Formula; Symmetry; Theory; Result
TiGeSi; Fdd2; DFT-PBEsol; "lattice constant a 4.875 Å; lattice constant b 8.618 Å; lattice constant c 8.354 Å"
ordered Hf0.25Zr0.25Ti0.5Si; Pm; DFT-PBE; "lattice constant a 5.162 Å; lattice constant b 3.718 Å; lattice constant c 6.781 Å; β of the conventional cell 91.06 °"
YAl3N4; R-3m; DFT-PBEsol; "lattice constant a 3.028 Å; lattice constant c 29.53 Å; density 4.799 g/cm³; mean distance to the nearest neighbour 2.109 Å; mean distance from Al to its 6 nearest neighbours 2.088 Å"
Bi2SbTe3; P3m1; PBE+D3(BJ); "lattice constant a 4.381 Å; lattice constant c 23.61 Å"